Computed values

When LuCuTe2 [P3m1] (temperature: 600, bands: hse06, doping: 20) is calculated with Boltzmann transport at a constant relaxation time (r2SCAN's bands fitted to HSE06's, with spin-orbit coupling), the Seebeck coefficient at 600 K and a hole concentration of 10²⁰ cm⁻³ in the constant relaxation time approximation is 126 uV/K, the conductivity effective mass at a hole concentration of 10²⁰ cm⁻³ and 600 K is 0.37 m_0, the Fermi surface complexity factor at 600 K for a hole concentration of 10²⁰ cm⁻³ is 1.6, the (S²σ)_max for hole doping (CRTA, τ = 10 fs, T = 600 K) is 12.2 μW/(cm K²), the p-type PF_max (best axis, 600 K, τ = 10 fs) is 12.7 μW/(cm K²) and the peak σS² along the most favourable axis relative to σS² along the least favourable axis at equal p-type doping (600 K) is 1.1.

We ran Boltzmann transport at a constant relaxation time (r2SCAN's bands fitted to HSE06's, with spin-orbit coupling) on PbTe [R-3m] (temperature: 600, bands: hse06, doping: 20) and found that its Seebeck coefficient at 600 K and a hole concentration of 10²⁰ cm⁻³ in the constant relaxation time approximation is 166 uV/K, its conductivity effective mass at a hole concentration of 10²⁰ cm⁻³ and 600 K is 0.44 m_0, its Fermi surface complexity factor at 600 K for a hole concentration of 10²⁰ cm⁻³ is 2.3, its (S²σ)_max for hole doping (CRTA, τ = 10 fs, T = 600 K) is 60.8 μW/(cm K²), its p-type PF_max (best axis, 600 K, τ = 10 fs) is 128.4 μW/(cm K²) and its peak σS² along the most favourable axis relative to σS² along the least favourable axis at equal p-type doping (600 K) is 4.3.

We ran Boltzmann transport at a constant relaxation time (r2SCAN's bands fitted to HSE06's, with spin-orbit coupling) on Li4SrP2 [R-3m] (temperature: 600, bands: hse06, doping: 20) and found that its Seebeck coefficient at 600 K and a hole concentration of 10²⁰ cm⁻³ in the constant relaxation time approximation is 218 uV/K, its conductivity effective mass at a hole concentration of 10²⁰ cm⁻³ and 600 K is 0.70 m_0, its Fermi surface complexity factor at 600 K for a hole concentration of 10²⁰ cm⁻³ is 2.3, its (S²σ)_max for hole doping (CRTA, τ = 10 fs, T = 600 K) is 22.1 μW/(cm K²), its p-type PF_max (best axis, 600 K, τ = 10 fs) is 28.5 μW/(cm K²) and its peak σS² along the most favourable axis relative to σS² along the least favourable axis at equal p-type doping (600 K) is 3.1.

When ordered BiI0.5Cl0.5 [C2/m, monoclinic] (temperature: 600, bands: hse06, doping: 20) is calculated with Boltzmann transport at a constant relaxation time (r2SCAN's bands fitted to HSE06's, with spin-orbit coupling), the Seebeck coefficient at 600 K and a hole concentration of 10²⁰ cm⁻³ in the constant relaxation time approximation is 91 uV/K, the conductivity effective mass at a hole concentration of 10²⁰ cm⁻³ and 600 K is 0.43 m_0, the Fermi surface complexity factor at 600 K for a hole concentration of 10²⁰ cm⁻³ is 0.8, the (S²σ)_max for hole doping (CRTA, τ = 10 fs, T = 600 K) is 5.3 μW/(cm K²), the p-type PF_max (best axis, 600 K, τ = 10 fs) is 14.6 μW/(cm K²) and the peak σS² along the most favourable axis relative to σS² along the least favourable axis at equal p-type doping (600 K) is 294.8.

When Au3KRb2As2 [R-3m, rhombohedral] (temperature: 600, bands: hse06, doping: 20) is calculated with Boltzmann transport at a constant relaxation time (r2SCAN's bands fitted to HSE06's, with spin-orbit coupling), the Seebeck coefficient at 600 K and a hole concentration of 10²⁰ cm⁻³ in the constant relaxation time approximation is 312 uV/K, the conductivity effective mass at a hole concentration of 10²⁰ cm⁻³ and 600 K is 1.08 m_0, the Fermi surface complexity factor at 600 K for a hole concentration of 10²⁰ cm⁻³ is 3.8, the (S²σ)_max for hole doping (CRTA, τ = 10 fs, T = 600 K) is 38.2 μW/(cm K²), the p-type PF_max (best axis, 600 K, τ = 10 fs) is 46.8 μW/(cm K²) and the peak σS² along the most favourable axis relative to σS² along the least favourable axis at equal p-type doping (600 K) is 1.4.